Simulation summary

| Crystal | Symmetry | Theory | Remark | Result | experimental value |
|---|---|---|---|---|---|
| MnRhO4 | I41md | DFT (r2SCAN) | - | largest atomic moment 2.38 μB; magnetisation 0.00 T; lead of parallel spins over the best other order -5 meV per magnetic atom | - |
| Ti2Co2NiCuIn2 | P-4m2 | DFT (r2SCAN) | - | largest atomic moment 1.52 μB; magnetisation 0.28 T; size of the spin polarisation at Fermi level 17 %; lead of parallel spins over the best other order 8 meV per magnetic atom | - |
| MnCoGa6 | Cmmm, #65 | DFT (r2SCAN) | - | largest atomic moment 1.72 μB; magnetisation 0.00 T; size of the spin polarisation at Fermi level 0.00 %; lead of parallel spins over the best other order -45 meV per magnetic atom | - |
| VMoCoAgZnSi | P4/nmm, #129 | DFT (r2SCAN) | the magnetic order is undecided | largest atomic moment 1.41 μB; magnetisation 0.26 T; size of the spin polarisation at Fermi level 3 %; lead of parallel spins over the best other order 0.0 meV per magnetic atom | - |
| TiPtGa | P63/mmc, #194 | DFT (r2SCAN) | - | largest atomic moment 0.43 μB; magnetisation 0.00 T; size of the spin polarisation at Fermi level 0.00 %; lead of parallel spins over the best other order -8 meV per magnetic atom | - |
| Fe4CoPd6Pt7 | Pmm2, #25 | DFT (r2SCAN) | - | largest atomic moment 3.48 μB; magnetisation 0.89 T; size of the spin polarisation at Fermi level 40 %; lead of parallel spins over the best other order 41 meV per magnetic atom | - |
| MgMn4Ge3 | Pnma, #62 | DFT (r2SCAN) | - | largest atomic moment 3.64 μB; magnetisation 0.66 T; size of the spin polarisation at Fermi level 16 %; lead of parallel spins over the best other order -32 meV per magnetic atom | - |
| CoO | P42/mmc, #131 | r2SCAN+U | - | largest atomic moment 2.50 μB; magnetisation 0.00 T; lead of parallel spins over the best other order -71 meV per magnetic atom | CoO (rock salt, Fm-3m): ordered moment = 3.8 μB (for Co) |
| GaAl2MoTe6 | P2/c, #13 | r2SCAN+rVV10 | the magnetic order is undecided | largest atomic moment 1.69 μB; magnetisation 0.00 T; size of the spin polarisation at Fermi level 0.00 % | - |
| SrNiHf2O6 | Cmcm, #63 | r2SCAN+U | - | largest atomic moment 1.66 μB; magnetisation 0.00 T; lead of parallel spins over the best other order -68 meV per magnetic atom | - |
| NiSb2O4 | P21/c, #14 | r2SCAN+U+rVV10 | - | largest atomic moment 1.70 μB; magnetisation 0.00 T; lead of parallel spins over the best other order -13.7 meV per magnetic atom | - |
| CsCuCoF6 | C2/c, #15 | r2SCAN+U | - | largest atomic moment 3.05 μB; magnetisation 0.00 T; lead of parallel spins over the best other order -33 meV per magnetic atom | - |
| MnFe2IrO6 | Ibca, #73 | r2SCAN+U | the magnetic order is undecided | largest atomic moment 3.91 μB; magnetisation 0.43 T; lead of parallel spins over the best other order -52 meV per magnetic atom | - |